With PBEsol, we obtain for Cd3HgS2Se2 (P3m1, no. 156) (+1% (0001) biaxial strain) an energy difference ΔE with respect to the unstrained lattice of 1.275 meV/atom and a mean in-plane stress σ∥ (positive = tensile) of 0.882 GPa.

With rev-vdW-DF2, we obtain for PbCdSSe (R3m, no. 160) (-2% (10-10) biaxial strain) an energy difference ΔE with respect to the unstrained lattice of 5.749 meV/atom and a mean in-plane stress σ∥ (positive = tensile) of -1.840 GPa.

With EAM (force field), we obtain for Ta2Co (I4/mcm) (+2% biaxial strain in the (001) plane, other dimensions held) an energy difference ΔE with respect to the unstrained lattice of 15.82 meV/atom and a mean in-plane stress σ∥ (positive = tensile) of 7.811 GPa.

Calculations on CdMgSSe (Pmm2, no. 25) (-0.5% strain applied along the [010] axis) with CHGNet 0.3.0 (machine-learned potential) yield an energy difference ΔE with respect to the unstrained lattice of 0.056 meV/atom and a longitudinal stress in uniaxial tension (+) or compression (−) of -0.128 GPa.

Calculations on AlGa2YN4 (Pm, no. 6) (+1.6% [100] uniaxial strain, lateral dimensions fixed) with PET-OMat-S (machine-learned potential) yield an energy difference ΔE with respect to the unstrained lattice of 2.327 meV/atom and a longitudinal stress in uniaxial tension (+) or compression (−) of 3.657 GPa.

With PET-OMAD-S (machine-learned potential), we obtain for Al2Zr4CN (P-3m1, no. 164) (-1.2% (0001) biaxial strain) an energy difference ΔE with respect to the unstrained lattice of 3.825 meV/atom and a mean in-plane stress σ∥ (positive = tensile) of -3.163 GPa.

With CHGNet 0.3.0 (machine-learned potential), we obtain for Hg4S2TeSe (P-4m2, no. 115) (under biaxial strain of +3.6% in the (110) plane, other dimensions fixed) an energy difference ΔE with respect to the unstrained lattice of 18.71 meV/atom and a mean in-plane stress σ∥ (positive = tensile) of 2.630 GPa.

With PET-OMat-S (machine-learned potential), we obtain for In3SbP2 (I-4m2, no. 119) (-1% (110) biaxial strain) an energy difference ΔE with respect to the unstrained lattice of 1.364 meV/atom and a mean in-plane stress σ∥ (positive = tensile) of -0.712 GPa.

Calculations on NiFe3B2 (Cmcm, no. 63) (+2% (001) biaxial strain) with PET-OMat-S (machine-learned potential) yield an energy difference ΔE with respect to the unstrained lattice of 9.005 meV/atom and a mean in-plane stress σ∥ (positive = tensile) of 7.901 GPa.

With PET-MAD-S 1.6 (machine-learned potential), we obtain for an atomically thin sheet of ZrSeTe (-1% in-plane uniaxial strain perpendicular to the shortest lattice vector) an energy difference ΔE with respect to the unstrained lattice of 0.764 meV/atom and an in-plane uniaxial stress (+ tensile, − compressive) of -0.567 N/m.

Calculations on SnSiGe2 (P3m1) (+3% biaxial strain in the (0001) plane) with PET-OMAD-S (machine-learned potential) yield an energy difference ΔE with respect to the unstrained lattice of 16.77 meV/atom and a mean in-plane stress σ∥ (positive = tensile) of 3.439 GPa.

With revPBE, we obtain for MoHfLi2O6 (R3, no. 146) (-0.8% (0001) biaxial strain) an energy difference ΔE with respect to the unstrained lattice of 1.238 meV/atom and a mean in-plane stress σ∥ (positive = tensile) of -2.148 GPa.